{"formula": "a-InGaO (In:Ga = 1:5)", "case": "Ga atom (bonded to 5 O; 2.99 Å from the defect) at an O vacancy with two H 4.2 and 7.2 Å away (charge +2; as one H on metal and a hydroxyl; the missing O was bonded to 3 Ga; the metals nearest to the vacant site are Ga at 1.9 Å, Ga at 2.2 Å, Ga at 2.3 Å, Ga at 3.0 Å and Ga at 3.0 Å)", "xc": "r²SCAN", "remark": "such values missed their lab check; a learned potential made the glass", "⁷¹Ga C_Q [MHz]": -7.6, "asymmetry parameter of the nuclear quadrupole interaction": 0.41}
{"formula": "amorphous Ga-Zn oxide (Ga:Zn = 1:1)", "case": "Ga atom (bonded to 4 O at 1.84 to 1.92 Å), defect-free, quenched sample 4", "xc": "r²SCAN", "remark": "such values missed their lab check; a learned potential made the glass", "⁷¹Ga C_Q [MHz]": 15.0, "asymmetry parameter of the nuclear quadrupole interaction": 0.74}
{"formula": "a-GaZnO (Ga:Zn = 1:2)", "case": "Ga atom (with a share of the trapped electrons; neighbours O at 1.87, 1.89 and 1.99 Å; nearest metal Zn at 2.40 Å; 1.77 Å from the defect) at an O vacancy with one H 3.8 Å away (charge -1; as H on metal; the missing O was bonded to 2 Ga and 1 Zn; the metals nearest to the vacant site are Zn at 1.7 Å, Ga at 1.8 Å, Zn at 2.1 Å, Zn at 2.4 Å and Zn at 2.8 Å)", "xc": "LAK on r²SCAN geometries", "remark": "such values missed their lab check; a learned potential made the glass; metals trap two of the electrons, and in HSE06 such forms are almost never as stable as charge +1", "⁷¹Ga C_Q [MHz]": -28.9, "asymmetry parameter of the nuclear quadrupole interaction": 0.64}
{"formula": "amorphous Ga-Zn oxide (Ga:Zn = 2:1)", "case": "Ga atom (bonded to 5 O; to 4 O without the defect; 3.95 Å from the defect) at an O vacancy (charge +2; the missing O was bonded to 2 Ga and 2 Zn; nearest metals Ga at 2.1 Å, Ga at 2.3 Å, Zn at 2.4 Å, Zn at 2.7 Å and Ga at 3.6 Å)", "xc": "r²SCAN", "remark": "such values missed their lab check; a learned potential made the glass; the sign means little, as η is near 1", "⁷¹Ga C_Q [MHz]": 13.8, "asymmetry parameter of the nuclear quadrupole interaction": 0.96}
{"formula": "amorphous mixed oxide of indium, gallium and zinc in the atomic proportions 2:3:1", "case": "Ga atom (bonded to 4 O; to 5 O without the defect; 2.79 Å from the defect) at an O vacancy (charge +2; the missing O was bonded to 2 In and 1 Ga; nearest metals In at 2.1 Å, In at 2.4 Å, Ga at 2.8 Å, Ga at 3.1 Å and Zn at 3.3 Å)", "xc": "LAK on r²SCAN geometries", "remark": "such values missed their lab check; a learned potential made the glass; includes a lasting rearrangement of the glass", "⁷¹Ga C_Q [MHz]": 17.7}